Computed values

With optB88-vdW//rev-vdW-DF2, we obtain for the reaction W(Cp)* + O* → W(cyclo[CCHCHCHCH])* + OH* on W(110) (remark: the same calculation in rev-vdW-DF2 missed its lab check) an activation barrier from the separately adsorbed reactants of 1.53 eV.

Calculations on the reaction SiH4* + Cl* → SiH3* + HCl* on Ni/Si-terminated NiSi(010) (axes b < a < c) with rev-vdW-DF2 (remark: this method missed its lab check) yield an activation barrier from the separately adsorbed reactants of 1.17 eV.

With r2SCAN+rVV10//rev-vdW-DF2, we obtain for the elementary step Me-amd_ads + H2O_ads → HMe-amd_ads + OH_ads on the (111) facet of Ni (HMe-amd: N,N'-dimethylacetamidine, Me-amd: N,N'-dimethylacetamidinate) (remark: the same calculation in rev-vdW-DF2 missed its lab check) an activation barrier from the separately adsorbed reactants of 0.37 eV.

Calculations on H2O* + F* -> HF* + OH* on Rh (211) with optB88-vdW//rev-vdW-DF2 (remark: the same calculation in rev-vdW-DF2 missed its lab check; the saddle is mainly another motion than the bond's breaking) yield an activation barrier from the separately adsorbed reactants of 0.17 eV.

Calculations on the reaction Ti(N(CH3)2)* + H* → Ti* + HN(CH3)2* on Si-terminated C49-TiSi2(021) (axes a < c < b) with optB88-vdW//rev-vdW-DF2 (remark: the same calculation in rev-vdW-DF2 missed its lab check) yield an activation barrier from the separately adsorbed reactants of 2.06 eV.

Calculations on the reaction of Ti(N(CH3)2)2Cl2* with AlI3* to form Ti(N(CH3)2)2Cl* and AlClI3* on Al-terminated Al3Ti(110) with r2SCAN+rVV10//rev-vdW-DF2 (remark: the same calculation in rev-vdW-DF2 missed its lab check; may include the slab's own magnetism; the program warned about an electronic state; only an estimate, as no saddle converged; further bonds break past the saddle) yield an activation barrier from the separately adsorbed reactants of 1.48 eV.

With r2SCAN+rVV10//rev-vdW-DF2, we obtain for CH2CHCHCH2O* + O* -> CH2CHCHCHO* + OH* on Ru (0001) (remark: the same calculation in rev-vdW-DF2 missed its lab check) an activation barrier from the separately adsorbed reactants of 1.76 eV.

Calculations on the surface reaction NH2* + O* → NH* + OH* on the Si-terminated NiSi2(111) surface with optB88-vdW//rev-vdW-DF2 (remark: the same calculation in rev-vdW-DF2 missed its lab check) yield an activation barrier from the separately adsorbed reactants of 0.32 eV.